Computed values

When a Si atom (bonded to 4 Cl) of intact adsorbed SiCl4 on bare Ru(0001) (coverage 0.99 per nm²) is calculated with PBEsol ΔSCF on r2SCAN+rVV10 geometries (remark: not checked against measurements; at best metastable, as a reacted form is lower), the Si 2p3/2 binding energy shift relative to Si bonded to 4 Cl in gas-phase SiCl4, with the work function of the adsorbate-free surface added is -1.81 eV. When a Si atom (bonded to 3 H and Cl, and to Si of the surface) of intact adsorbed SiH3Cl on NiSi(010) (clean surface, Pnma indexing, b = shortest axis) (surface concentration Γ = 0.89 nm⁻²) is calculated with RPBE ΔSCF on r2SCAN+rVV10 geometries (remark: not checked against measurements; the thin slab distorts; the surface is metastable, as it has a lower form; partly dissociated, with a bond stretched by over 18%; at best metastable, as a reacted form is lower), the ΔEB(Si 2p3/2) relative to Si bound to 3 H and Cl in gaseous SiH3Cl, after adding the work function Φ of the adsorbate-free surface is -3.27 eV.